* amorphous HfO2 surface with an OH density of 6.7 nm⁻², reaction [C3H3N2]H* + Hf(NMe2)4 → [C3H3N2]Hf(NMe2)3* + HNMe2 (Hf(NMe2)4 = tetrakis(dimethylamido)hafnium) at a full inhibitor layer of imidazole (bound by imidazole + OH* → C3H3N2* + H2O; 3.3 per nm²), supercell area 1.19 nm², p_gas = 10 Pa: transition-state theory on HSE06-D3(BJ)//r2SCAN+rVV10 (remark: not checked against measurements; one patch of a glass that a learned potential made; with estimated vibrations) log10(net TOF / s⁻¹) at 150 °C, without competing reactions 4.1, log10(net TOF / s⁻¹) at 250 °C, without competing reactions 4.0, log10(net TOF / s⁻¹) at 350 °C, without competing reactions 3.1